Mo1 N1 Ti1 [C2, #5]
functional: DFT-PBEsol
density of states within about 0.4 eV of the Fermi level: 0.600 states/eV per atom
highest zone-centre vibration of the computed cell: 663.7 cm⁻¹
energy relative to the Imma order: -4.819 meV/atom